Computed values

r2SCAN+U gives BaCu(SeO3)2 (space group Pmn21) a Curie temp. of 5.8 K, a mean-field transition temperature TMF of 14 K, a Weiss temperature θW of 14 K, a spin wave (SW) bandwidth WSW of 14 meV, a Dsw of 17 meV Å² and an exchange stiffness A of 0.04 pJ/m.
r2SCAN predicts that CuNi2Ti3 (space group Cmmm) has a d ln M/d ln V of 2.38 and a B of 154 GPa.
r2SCAN+rVV10 gives K2ErYTe4 (space group P2/m) a m*_DOS (electrons) of 1.1 m₀, a Nc at 300 K of 2.9e+19 cm⁻³, a spacing of the two lowest CBs of 0.01 eV, a hole effective mass mh* of 0.52 m₀, a hole density-of-states effective mass of 1.0 m₀ and a VB effective density of states at 300 K of 2.5e+19 cm⁻³.
r2SCAN predicts that Sc16O15 (space group R-3m) has a density of states at the Fermi level of 0.48 per eV per atom.
r2SCAN+rVV10 gives ScNa3I4Br2 (space group C2) a theoretical minimum direct band gap of 2.71 eV and a bandgap calculated with spin–orbit coupling (SOC) of 2.53 eV.
r2SCAN+U gives PuSc2FeO8 (space group Cmmm) a largest on-site spin moment (sphere-integrated) of 3.93 μB.
r2SCAN+U predicts that Mg2TiO5B (space group Pbam) has a largest on-site spin moment (sphere-integrated) of 0.69 μB and an energy difference E_non-AM − EAM between the most stable non-altermagnetic and altermagnetic orders of -22 meV per magnetic atom.
r2SCAN predicts that Pu2MgGe2 (space group P4/mbm) has an energy above the hull (EAH) of 21 meV per atom, a crystal binding energy relative to isolated atoms of 3.78 eV per atom, a theoretical density of 9.40 g/cm³ and a formation energy with SOC of -0.588 eV per atom.
r2SCAN+rVV10 predicts that BiRbFr2Cl6 (space group P21/c) has an energy above the hull (EAH) of 13 meV per atom, a theoretical density of 4.28 g/cm³ and a formation energy with SOC of -1.875 eV per atom.
r2SCAN predicts that Pd9Sr2Ba (space group R-3m) has a heat of formation of -0.53 eV per atom.
r2SCAN gives La2Ag3Au2 (space group C2/m) a bandgap calculated with spin–orbit coupling (SOC) of 0.00 eV.
r2SCAN gives orthorhombic Zn2BaAs2 an average QTAIM atomic volume of Ba of 26.5 Å^3, an average QTAIM atomic volume of Zn of 15.6 Å^3 and an average QTAIM atomic volume of As of 29.0 Å^3.
r2SCAN predicts that ZnAgZrMg (space group F-43m) has a volume-normalised absorption cross-section of a small spherical particle in water over 400–700 nm of 23 μm²/μm³ and a volume-normalised absorption cross-section of a small spherical particle in water over 700–1350 nm of 5.6 μm²/μm³.
r2SCAN+rVV10 predicts that ScK2CsCl6 (space group R3) has a heat of formation of -2.39 eV per atom.
r2SCAN predicts that InCo2Ti2 (space group Cmmm) has an average volume per atom of 15.5 Å3/atom.
r2SCAN predicts that VLiO2Cl2 (space group P21) has a me* of 2.80 m₀.